Computed values

Task: estimate the PBEsol ΔSCF on r2SCAN+rVV10 geometries result for a surface Si atom (bonded to 3 Si, and to C of the adsorbate; 1.9 Å below the adsorbate-free surface's top heavy atom) beside reacted HfCp2Me2 (split into C11H13ClHf (with Cl from the slab, with no bond to the surface) and CH3 (on Si)) on Cl-terminated Si(100)-(2×1) (one Cl per dimer atom) (adsorption density 0.85 nm⁻²) (remark: its lab check passed, but had no case like this; other products may be lower).
Answer: core-level Si 2p3/2 binding energy (from the vacuum level of the adsorbate-free surface, calibrated to one measured line) 105.12 eV and core-level Si 2p3/2 binding-energy shift (relative to the substrate's own line) 0.11 eV

Task: estimate the r2SCAN ΔSCF on r2SCAN+rVV10 geometries result for a surface Si atom (bonded to 3 O, and to C of the adsorbate; 1.4 Å below the adsorbate-free surface's top heavy atom) beside reacted AlMe3 (split into C2H6Al (on O) and CH3 (on Si)) on surface of dried amorphous SiO₂, with exposed Si atoms under strain and 1.4 free OH per square nanometre (adsorption density 0.69 nm⁻²) (remark: its lab check passed, but had no case like this; one small patch, and a learned potential made the glass; the surface is metastable, as it has a lower form; other products may be lower).
Answer: core-level Si 2p3/2 binding energy (from the vacuum level of the adsorbate-free surface, calibrated to one measured line) 108.67 eV, core-level Si 2p3/2 binding-energy shift (relative to the substrate's own line) -0.14 eV, initial-state part of the Si 2p3/2 shift (relative to the substrate's own line) -0.02 eV and final-state (screening) part of the Si 2p3/2 shift (relative to the substrate's own line) -0.12 eV

Q: What does r2SCAN ΔSCF on r2SCAN+rVV10 geometries give for a surface Si atom (bonded to 3 Co and Si, and to Si of the adsorbate; level with the adsorbate-free surface's top heavy atom) beside intact adsorbed SiF2 on clean CoSi₂(111) surface with Si–Co–Si trilayer termination (adsorption density 0.91 nm⁻²) (remark: its lab check passed, but had no case like this)?
A: The core-level Si 2p3/2 binding energy (from the Fermi level, calibrated to one measured line) is 98.76 eV, the core-level Si 2p3/2 binding-energy shift (relative to the substrate's own line) is -0.63 eV, the initial-state part of the Si 2p3/2 shift (relative to the substrate's own line) is -0.49 eV and the final-state (screening) part of the Si 2p3/2 shift (relative to the substrate's own line) is -0.14 eV.